[HSE] orthorhombic Mn3B4 (Immm): net spin moment = 1.26 Bohr magnetons per atom
[HSE06+D3(BJ)] monoclinic PtSnS2Se2 (C2/m), uniaxial [001] strain of -1.6%: lowest ω_opt(Γ) (< 0 if imaginary) = 86.92 cm^-1
[GGA-PBEsol] orthorhombic Si3C (Imm2), -3% equibiaxial strain in (001): electronic density of states near the Fermi level (within about 0.2 eV) = 0.251 states/eV per atom, strain energy = 15.77 meV/atom, mean biaxial stress (tension positive) = -5.646 GPa
[r²SCAN] η-Sn4Au (Ccce), +0.8% equibiaxial strain in (010) (remark: without LO-TO splitting): top zone-centre optical mode = 134 cm^-1
[HSE] BaMoPO6 (P312) (remark: not the ground state): formation enthalpy = -2.30 eV atom⁻¹
[PET-MAD-S 1.6 (machine-learned potential)] rhombohedral BiAl2Se (R-3m): C44 = 34.65 GPa, ν_VRH = 0.316, vL (polycrystal) = 4.026 km s⁻¹, aggregate shear-wave velocity VS = 2.087 km s⁻¹, Debye temperature from elastic constants = 245.2 K
[GGA-PBEsol] MgZn3O4 (Cmmm), -3.6% uniaxial strain along [100]: volume per atom = 9.5 Å3/atom
[GGA-PBEsol] monoclinic Y4Te3Se4 (C2/m): bulk modulus K = 49 GPa